## CuNi3 (Pm-3m)
MACE-MPA-0 (machine-learned potential) results
min. optical phonon freq. at Γ (imag. as negative): 176.4 cm⁻¹

## Sn₃CdS₄ (R-3m, #166), -3% uniaxial strain along [0001]
PET-MAD-S 1.6 (machine-learned potential) results
strain energy: 3.336 meV per atom
uniaxial normal stress (compression negative): -1.532 GPa

## TiReSe4 (P21/m)
PBE+D3(BJ) results
calculated energy band gap: 0.00 eV

## SnSe₂O₆ (Pa-3, #205)
GGA-PBEsol results
average volume per atom: 15.5 Å3/atom

## SnAs (tin arsenide) (Fm-3m, #225), on the lattice of SnP
GGA-PBEsol results
average DOS within approximately ±0.2 eV of the Fermi level: 0.274 states/eV per atom
mean magnitude of the group velocity on the Fermi surface: 16.37 10⁵ m/s

## GaAgSr₂O₄ (P4/mmm, #123), +4.5% shear strain between [110] and [001]
HSE06@PBE results
calculated energy band gap: 2.89 eV

## KO4I (F-43m)
PBE0 results
calculated energy band gap: 4.51 eV

## Ga₆As₅Sb (Cm, #8)
GGA-PBEsol results
average volume per atom: 23.6 Å3/atom

## Cu2MnBr6, sheet, on the lattice of Cu2ReBr6
GGA-PBE results
average nearest-neighbor distance: 2.375 Å
thickness t measured between outermost atomic centres: 2.975 Å
avg. NN distance at the Mn site (6 neighbors): 2.517 Å

## TiGeO₄ (Cmmm, #65), at 5 GPa
GW (G₀W₀@PBE) results
calculated minimum direct band gap: 2.959 eV

## dhcp palladium, +3% biaxial strain in the (0001) plane, other dimensions held
MEAM (force field) results
min. optical phonon freq. at Γ (imag. as negative): 58.35 cm⁻¹

## Sn₂NiCu₅ (Pmm2, #25), -1.6% uniaxial strain along [010]
SevenNet-0 (machine-learned potential) results
average volume per atom: 14.0 Å3/atom

## Ni₅PtFe₆ (P4/mmm, #123), +1.6% uniaxial strain along [110]
PET-OMat-S (machine-learned potential) results
average volume per atom: 11.8 Å3/atom

## PbBaPBr (Pmm2, #25)
GGA-PBEsol results
min. optical phonon freq. at Γ (imag. as negative): -35.65 cm⁻¹

## Sn₂VS₃Se₃ (P3m1, #156), -2.4% uniaxial strain along [1-100]
PBE+D3(BJ) results
cell length a: 3.559 Å
lattice parameter c: 17.61 Å
density ρ: 5.260 g/cm3
average nearest-neighbor distance: 2.547 Å
shortest center-to-vertex distance in the S coordination polyhedron: 2.542 Å
largest S–ligand distance in the first coordination shell: 2.573 Å

## WMoS2Se2 (Pm), -1% biaxial strain in the (001) plane
PBE+D3(BJ) results
average volume per atom: 18.3 Å3/atom